First-principles data

| Crystal | Space group | System | Functional | Remark | Substitution energy [eV] |
|---|---|---|---|---|---|
| ordered Si$_{0.875}$Ge$_{0.125}$ | Cm, monoclinic | Ga$_{Ge}$, site fraction 1/4 | r2SCAN meta-GGA | doubtful: it includes the strain energy of another functional's geometry | 0.49 |